Calculated properties

NbSe4Y (I41/a, tetragonal) was studied in TM (remark: doubtful), where its hole mass (harmonic mean over directions) equals 0.796 m_e. A two-dimensional crystal of ordered ReS0.5Te1.5 (P-1, triclinic) (N = 2 layers) was studied in r2SCAN+D3(BJ)-ATM, where its hole mass (harmonic mean over directions) equals 2.075 m_e. Within DFT-PBEsol, At2Sn (P63mc, hexagonal) is found to have a hole mass (harmonic mean over directions) of 0.453 m_e. Ba3SrSn2O8 (Cm) was studied in DFT-r2SCAN (remark: doubtful), where its hole mass (harmonic mean over directions) equals 1.509 m_e. A two-dimensional crystal of Hf4S10Sn (C2/m, monoclinic) (N = 2 layers) was studied in rev-vdW-DF2, where its hole mass (harmonic mean over directions) equals 0.339 m_e. Br3CsPd (C2/c, monoclinic) was studied in DFT-r2SCAN (remark: doubtful), where its hole mass (harmonic mean over directions) equals 3.398 m_e. Within DFT (LDA), a sheet of KSnFBr2 (P21/m) (1 layer) is found to have a hole mass (harmonic mean over directions) of 1.104 m_e. Within DFT (LDA), a two-dimensional crystal of BrOSc (Pmmn, orthorhombic) (layer number N = 1) is found to have a hole mass (harmonic mean over directions) of 1.105 m_e. Cl6Cs2Pb (P-3m1, trigonal) was studied in r2SCAN+D3(BJ) (remark: doubtful), where its hole mass (harmonic mean over directions) equals 3.013 m_e. Within DFT-PBEsol, O6Sn2TiZr (I4mm, tetragonal) is found to have a hole mass (harmonic mean over directions) of 0.467 m_e and a highest zone-centre vibration of the computed cell of 808.3 cm⁻¹. Within WC, Zn2OS (I-42d) is found to have a hole mass (harmonic mean over directions) of 0.436 m_e. Within DFT (LDA), CsRbHg3Sn2S8 (P1) (remark: doubtful) is found to have a hole mass (harmonic mean over directions) of 1.319 m_e.